At the r2SCAN level, the coherent interface of W(001) with TiN(001) (1:1 coincidence cell, rotation angle 0°, TiN strained by 5.9% and 5.9%) (remark: an idealized interface; the partner is strained, as a thick film wouldn't be; a lower structure may exist) shows a lowest formation energy of an interfacial W vacancy (against bulk W) of 3.03 eV and a lowest formation energy of an interfacial W interstitial (against bulk W) of 7.39 eV.